Computed values

formula & method & remark & minimum adsorbate–surface Mo–N distance [Å] & minimum adsorbate–surface P–Mo distance [Å] \\
\hline
Mo(NH)(PF3)4 adsorbate on the mixed molybdenum/nitrogen termination of beta-Mo2N(001) & rev-vdW-DF2 & a bond is so stretched that an adsorbate may be little more than its pieces; some starts fell apart, so it may be short-lived & 2.16 & 2.29 \\